Calculated properties

- 4H-SiC, tungsten substitutional on carbon (W_C), 4H polytype, C(h) site, neutral, W relaxed off-site into an interstitial-vacancy-like configuration, defect concentration 1×10²⁰ cm⁻³, directionally averaged: HSE06 (partly with r2SCAN force constants) + T-matrix and Boltzmann transport (remark: the same calculation in r2SCAN missed its lab check; from a small supercell, whose images affect the defect strongly) lattice thermal conductivity (LTC) at T = 200 K 146 W/m-K, lattice thermal conductivity (LTC) at T = 400 K 85.6 W/m-K, lattice thermal conductivity (LTC) at T = 600 K 65.4 W/m-K
- C in Fd-3m, interstitial Zn, neutral, 1e20 defects/cm³: r2SCAN + T-matrix and Boltzmann transport (remark: this method missed its lab check) lattice thermal conductivity (LTC) at T = 200 K 741 W/m-K, lattice thermal conductivity (LTC) at T = 400 K 367 W/m-K, lattice thermal conductivity (LTC) at T = 600 K 328 W/m-K